Computed values

compound; space group; measured; theory; result
La₂Pt₂InSnGe₂; #59; -; r2SCAN meta-GGA; "crystal density 9.46 g/cm3; E_hull (compound itself excluded from the hull) 13 meV atom⁻¹; E_coh per atom 5.05 eV per atom; electronic density of states at the Fermi level N(EF) 0.44 per eV per atom"
BaLaNi₂N₂; #26; -; r2SCAN meta-GGA; "crystal density 6.49 g/cm3; E_hull (compound itself excluded from the hull) 86 meV atom⁻¹; E_coh per atom 4.87 eV per atom; electronic density of states at the Fermi level N(EF) 0.43 per eV per atom"
D023-ZrGa₃; -; -; DFT (PBE); "crystal density 7.13 g/cm3; E_hull (compound itself excluded from the hull) -64 meV atom⁻¹; E_coh per atom 4.01 eV per atom; electronic density of states at the Fermi level N(EF) 0.25 per eV per atom"
Ir3Zn; I4/mmm; -; r2SCAN meta-GGA; "crystal density 19.07 g/cm3; E_coh per atom 5.79 eV per atom; electronic density of states at the Fermi level N(EF) 0.496 per eV per atom"
calcium hydrogen phosphate; #9; CaHPO4 (monetite, triclinic, P-1): density = 2.89 g/cm³ (single crystal, 298 K, calculated from X-ray cell); r2SCAN meta-GGA; "crystal density 2.95 g/cm3; E_coh per atom 5.29 eV per atom"
ZrTa₄C₅; #87; -; r2SCAN meta-GGA; "crystal density 12.71 g/cm3; E_hull (compound itself excluded from the hull) 8 meV atom⁻¹; E_coh per atom 8.32 eV per atom; electronic density of states at the Fermi level N(EF) 0.29 per eV per atom"
NaBaH₃; #167; -; r2SCAN meta-GGA; "crystal density 3.43 g/cm3; E_coh per atom 2.50 eV per atom"
TbAl3; Pm-3m; TbAl3 (hexagonal): density = 5.124 g/cm³ (X-ray density); r2SCAN meta-GGA; "crystal density 5.21 g/cm3; E_hull (compound itself excluded from the hull) 32 meV atom⁻¹; electronic density of states at the Fermi level N(EF) 0.28 per eV per atom"